1. P1 Sr2 [Fd-3m, No. 227]: r²SCAN+SOC density of states within about 0.4 eV of the Fermi energy 0.431 states/eV per atom
2. Yb3InC [Pm-3m], Mg substituting for In, 1 in 8: rVV10 (remark: doubtful) density of states within about 0.4 eV of the Fermi energy 1.218 states/eV per atom
3. Zr2MoGe2 [P4/mbm]: DFT-PBEsol density of states within about 0.4 eV of the Fermi energy 0.386 states/eV per atom, modulus of rigidity (Hill average) 96.19 GPa, Young's modulus (Voigt–Reuss–Hill average) 241.9 GPa, elastic constant C13 103.1 GPa, elastic constant C33 250.8 GPa, elastic constant C44 125.6 GPa
4. Cd2OTe [I-42d]: r²SCAN-L density of states within about 0.4 eV of the Fermi energy 0.219 states/eV per atom
5. B2 V1 W2 [P4/mbm, No. 127]: optB88-vdW density of states within about 0.4 eV of the Fermi energy 0.464 states/eV per atom
6. Ca1 Co2 Ga3 [Cmcm, No. 63], Li dopant on a Ga site (9-fold site), substituted fraction x = 1/12: DFT-PBEsol density of states within about 0.4 eV of the Fermi energy 0.745 states/eV per atom
7. As4 Co3 Cu1 La2 [P-4m2, No. 115]: PBEsol+SOC density of states within about 0.4 eV of the Fermi energy 0.638 states/eV per atom, maximum local spin moment 0.904 Bohr magnetons, maximum absolute m_orb over all atomic sites 0.130 Bohr magnetons
8. Os2 U1 [P6_3/mmc, No. 194]: MS0 density of states within about 0.4 eV of the Fermi energy 1.611 states/eV per atom
9. B1 Fe4 Lu1 [P6/mmm, No. 191], C dopant on a B site, substituted fraction x = 1/6: DFT-r2SCAN density of states within about 0.4 eV of the Fermi energy 0.491 states/eV per atom, degree of spin polarisation around EF -28.34 %, net spin magnetization integrated over the cell 50.72 Bohr magnetons, maximum local spin moment 2.804 Bohr magnetons
10. Hf2Pt2Se5Te3 [Pm]: r²SCAN-L density of states within about 0.4 eV of the Fermi energy 0.215 states/eV per atom
11. Ni2AgCuIn8 [P422], Au substituting for Ni (site 2 of 2), 1 in 4: OFR2 density of states within about 0.4 eV of the Fermi energy 0.432 states/eV per atom
12. HfTaPd6 [P63/mmc], neutral C interstitial, 32-atom cell: DFT-r2SCAN density of states within about 0.4 eV of the Fermi energy 0.329 states/eV per atom
13. C3 N1 Ta6 [R3, No. 146]: HISS density of states within about 0.4 eV of the Fermi energy 0.306 states/eV per atom
14. SnGe5C2 [P1], neutral Ge-on-C antisite (next to 4 Ge), 32-atom cell: GFN1-xTB (tight binding) density of states within about 0.4 eV of the Fermi energy 0.092 states/eV per atom
15. Nb3 S8 W1 [Cm, No. 8]: DFT-HSE06 density of states within about 0.4 eV of the Fermi energy 0.477 states/eV per atom
16. V2Pt3 [I4/mmm], neutral B interstitial, 25-atom cell: DFT-r2SCAN density of states within about 0.4 eV of the Fermi energy 0.741 states/eV per atom
17. Mo3 Te8 Ti1 [P-6m2, No. 187]: r²SCAN+SOC density of states within about 0.4 eV of the Fermi energy 0.234 states/eV per atom
18. Al2 Co1 Ir2 Mn1 Ti2 [P-4m2, No. 115], neutral missing Ti atom, 32-atom supercell: DFT-PBEsol density of states within about 0.4 eV of the Fermi energy 0.528 states/eV per atom, degree of spin polarisation around EF -31.63 %, net spin magnetization integrated over the cell 3.643 Bohr magnetons, maximum local spin moment 2.332 Bohr magnetons
19. Ba1 In4 Zn1 [Cmcm, No. 63]: DFT-r2SCAN (remark: doubtful) density of states within about 0.4 eV of the Fermi energy 0.350 states/eV per atom
20. Nb4AlGeC2 [P-6m2], Bi substituting for Ge, 25% Bi: DFT-r2SCAN density of states within about 0.4 eV of the Fermi energy 0.416 states/eV per atom
21. Cu1 Ga4 La2 Rh3 [P-4m2, No. 115]: DFT-r2SCAN density of states within about 0.4 eV of the Fermi energy 0.682 states/eV per atom
22. Au1 N2 Sb1 Ti4 [P-6m2, No. 187], Pb dopant on a Sb site, substituted fraction x = 1/4: DFT-r2SCAN density of states within about 0.4 eV of the Fermi energy 0.672 states/eV per atom
23. Al1 Co2 Ge1 [Fm-3m, No. 225], neutral Al-on-Ge antisite, 32-atom supercell: DFT-r2SCAN density of states within about 0.4 eV of the Fermi energy 0.320 states/eV per atom, degree of spin polarisation around EF 39.32 %, net spin magnetization integrated over the cell 10.13 Bohr magnetons, maximum local spin moment 0.756 Bohr magnetons
24. As1 Hg1 Pd5 [P4/mmm, No. 123]: HISS density of states within about 0.4 eV of the Fermi energy 0.259 states/eV per atom
25. WNi12Zn3 [P4/mmm], Co substituting for Ni (site 4 of 5), 8.33% Co: WC density of states within about 0.4 eV of the Fermi energy 1.057 states/eV per atom, degree of spin polarisation around EF -30.68 %, net spin magnetization integrated over the cell 3.371 Bohr magnetons, maximum local spin moment 0.524 Bohr magnetons
26. Ag1 Mg1 Pd2 [P4/mmm, No. 123], neutral missing Mg atom, 32-atom supercell: DFT-HSE06 density of states within about 0.4 eV of the Fermi energy 0.230 states/eV per atom
27. Ag2 Ca1 Ga2 [P4/nmm, No. 129]: r²SCAN+SOC density of states within about 0.4 eV of the Fermi energy 0.417 states/eV per atom
28. OsSi [Pm-3m]: vdW-DF2 density of states within about 0.4 eV of the Fermi energy 0.160 states/eV per atom
29. BaLaGeSn [Amm2]: DFT-HSE06 density of states within about 0.4 eV of the Fermi energy 0.635 states/eV per atom
30. 1T-PdTe2: r²SCAN+SOC density of states within about 0.4 eV of the Fermi energy 0.480 states/eV per atom
31. YSi2 [P6/mmm], Sc substituting for Y, 1 in 8: SCAN density of states within about 0.4 eV of the Fermi energy 0.513 states/eV per atom
32. Cr3 Mo1 V4 [Pmmm, No. 47]: vdW-DF-cx density of states within about 0.4 eV of the Fermi energy 0.987 states/eV per atom